Calculated properties

Rb₃Y₁₈Sn₄Se₁₇ (C2/m) | PBEsol | crystal density 5.58 g cm⁻³ | formation energy with respect to competing phases 15 meV atom⁻¹ | DOS at the Fermi level 0.28 per eV per atom
CdZn(NH₂)F₃ (P2₁) | HSE06 | E_form -1.49 eV/atom
NaMnAlO₄ (Pmmn) | r²SCAN | incompressibility 100 GPa
Mo₃NiPt₂ (Pmmn) | r²SCAN | crystal density 14.12 g cm⁻³ | formation energy with respect to competing phases 18 meV atom⁻¹ | atomisation energy per atom 5.69 eV/atom | DOS at the Fermi level 0.74 per eV per atom
Rh₂IrS₄ (C2/m) | r2SCAN+rVV10 | G-modulus 86 GPa | elastic modulus 222 GPa
Bi₃V₂Br₄ (P1̄) | r2SCAN+rVV10 | theoretical bandgap 0.84 eV
La₆AgSb₅(1 3 1) surface (Cmcm) | r²SCAN | surface energy 0.60 J/m2
SrNpO₄ (Cmmm) | r²SCAN | E_form -3.18 eV/atom
Ba4Nb9O16 (I4/mmm) | r²SCAN | γ (most stable face and termination) 0.61 J/m2 | Φ (lowest-energy face, lowest-energy termination) 1.13 eV
Tl₂CdTiTe₄(3 1 0) surface (I4̄2m) | r2SCAN+rVV10 | surface energy 0.34 J/m2
OsIr₂ (I4/mmm) | r2SCAN+rVV10 | incompressibility 403 GPa
ordered GaAlGe₄.₅Si₀.₅O₁₃ (P1̄) | r2SCAN+rVV10 | E_form -2.17 eV/atom
Sc₃Co₇B₂ (R3̄m) | r²SCAN | magnetization M 0.00 Bohr magnetons per atom
BaV2O6 (C222), (001) surface | r²SCAN | Ead (intact H₂, r2SCAN) -0.11 eV
Zn2InAsTe2 (Pmn21) | r2SCAN+rVV10 | incompressibility 54 GPa
trirutile zinc tantalate, neutral O vacancy | r²SCAN | vacancy-induced change in total magnetic moment 0.00 μ_B
Mg₂V₄O₉ (C2/c) | r²SCAN (remark: 32% if the elements aren't told apart) | percentage of total facet area from the dominant form in the equilibrium morphology 22 %
Ca₂NiSi₃ (P6/mmm) | r²SCAN | incompressibility 76 GPa
Mg2Cd3TeS4 (I-4m2) | an optimally tuned hybrid (PBE-based, with a spin-orbit correction) | theoretical lowest direct band gap minus fundamental band gap from the optimally tuned hybrid 0.00 eV
ZnBe₃Se₄(3 3 1) surface (P4̄3m) | r²SCAN | surface energy 0.70 J/m2
K₂ZnZrSe₄ (Cm), elements: metals | r2SCAN+rVV10 | ΔE for the lowest-energy site swap of two unlike atoms 1.75 eV
magnesium selenide (MgSe) (P6₃/mmc) | r2SCAN+rVV10 | E_form -1.47 eV/atom [expt.: MgSe (phase not stated): formation enthalpy -272.9 kJ/mol]
SiC₂H₃F₃ (Pma2) | HSE06 | theoretical bandgap 7.64 eV
ordered SrSn₀.₅Si₀.₅As₂ (C2/c) | r²SCAN | G-modulus 25 GPa | elastic modulus 64 GPa
nickel thiophosphate (NiPS₃) (C2/m) | r2SCAN+rVV10 | E_form -0.43 eV/atom
nickel stannate (NiSnO₃) (R3̄) | r2SCAN+U+rVV10 | largest local moment 1.71 μ_B | μ0M 0.00 T | lowest energy among non-FM spin configurations, referenced to FM -2 meV per magnetic atom
Rb₄Sc₁₉In₁₀ (P3̄m1) | r2SCAN+rVV10 | E_form -0.38 eV/atom
BaB2S (P4/nmm) | r2SCAN+rVV10 | E_form -1.23 eV/atom
stannic oxide (SnO₂) (Pbcn), (1 1 2) surface | r2SCAN+rVV10 | surface energy 1.74 J/m2
Al2TiTe4 (R3m) | rev-vdW-DF2 | crystal density 5.02 g cm⁻³ | formation energy with respect to competing phases 92 meV atom⁻¹
Hf(SeO3)2 (Pa-3) | HSE06 | theoretical direct band gap 6.11 eV
ScSbO₃(112̄0) surface (R3m) | r²SCAN | surface energy 1.12 J/m2